Simulation summary

[harmonic transition-state theory on RPBE//rev-vdW-DF2] Si2H6* → 2 SiH3* on F-precovered Mo(110) (10.7 F/nm²), 1.12 nm² cell (remark: the layer rearranges into a higher form than its reference, and a lower one may exist; an adsorbed state may be short-lived; it may split as it lands; the layer has a lower arrangement that the search missed; only an estimate, as no saddle converged; further bonds break past the saddle; the reactant is unbound in this method, so this means little): log10 of the forward rate constant in s⁻¹ at 200 °C = 2.5, log10 of the forward rate constant in s⁻¹ at 300 °C = 3.9, log10 of the forward rate constant in s⁻¹ at 400 °C = 5.0
[harmonic transition-state theory on RPBE//rev-vdW-DF2] reaction of Ru(C2H5)* with H* forming Ru* and C2H6* on Ru(0001) (remark: only an estimate, as no saddle converged): log10 of the forward rate coefficient in s⁻¹ per surface site at 200 °C, for unit coverages of the reactants = 5.4, log10 of the forward rate coefficient in s⁻¹ per surface site at 300 °C, for unit coverages of the reactants = 6.9, log10 of the forward rate coefficient in s⁻¹ per surface site at 400 °C, for unit coverages of the reactants = 7.9, lg(k_rev/s⁻¹) at 300 °C, site-normalised, unit coverages = 9.7